{"formula": "GeSi3", "sg": "P3m1, trigonal", "case": "external pressure of 0.5 GPa", "xc": "GFN1-xTB (tight binding)", "volume [Å³/atom]": 22.4}